Computed values

magnesium beryllium selenide (Mg3BeSe4) in P-43m, No. 215 by r²SCAN => m_e* 0.22 m_0
Cu2GaBTe2Se2 in C2, No. 5 by r²SCAN => m_e* 0.23 m_0
barium lead telluride (Ba4PbTe5) in I4/mmm, No. 139 by PBEsol => m_e* 0.19 m_0
Ga2B2AsP3 in Pm, No. 6 by r2SCAN-L => m_e* 0.48 m_0